First-principles data

AlN in the flat-layer P6_3/mmc-type hexagonal structure (planarity imposed), 25% of cation sites occupied by Sc, epitaxially strained to the (0001) plane of the wurtzite phase at -1% biaxial strain, single Al₃₆Sc₁₂N₄₈ SQS by r2SCAN (remark: the same calculation in HSE06 missed its lab check) -> calculated band gap Eg (counting any defect levels) 2.07 eV